Calculated properties

Task: estimate the HSE result for a W atom occupying an In site (W_In) in amorphous InGaZnO (atomic ratio In:Ga:Zn:O = 14.3:14.3:14.3:57.1) (remark: this method failed its lab check; a learned potential made the glass; often metastable).
Answer: std. dev. of the +2/+1 charge transition level (above VBM, over sites) 0.34 eV and std. dev. of the +3/+1 charge transition level (above VBM, over sites) 0.21 eV

Task: estimate the HSE result for a Cd atom occupying a Si site (Cd_Si) in amorphous SiNO (atomic ratio Si:N:O = 40:40:20) (remark: this method failed its lab check in oxides; a learned potential made the glass; the carrier often lies away from the defect).
Answer: std. dev. of the 0/-2 charge transition level (above VBM, over sites) 0.46 eV

Task: estimate the HSE result for a Cu atom occupying a Si site (Cu_Si) in amorphous Si₃N₄ (remark: this method failed its lab check in oxides; a learned potential made the glass).
Answer: std. dev. of the 0/-1 charge transition level (above VBM, over sites) 0.68 eV, std. dev. of the -1/-2 charge transition level (above VBM, over sites) 0.28 eV, std. dev. of the -2/-3 charge transition level (above VBM, over sites) 0.48 eV and std. dev. of the 0/-2 charge transition level (above VBM, over sites) 0.43 eV

Task: estimate the HSE result for a Pt atom occupying a Ta site (Pt_Ta) in amorphous TaO (atomic ratio Ta:O = 28.6:71.4) (remark: this method failed its lab check; a learned potential made the glass).
Answer: std. dev. of the 0/-1 charge transition level (above VBM, over sites) 0.12 eV, std. dev. of the -1/-2 charge transition level (above VBM, over sites) 0.31 eV, std. dev. of the -2/-3 charge transition level (above VBM, over sites) 0.41 eV, std. dev. of the -3/-4 charge transition level (above VBM, over sites) 0.46 eV and std. dev. of the -1/-3 charge transition level (above VBM, over sites) 0.23 eV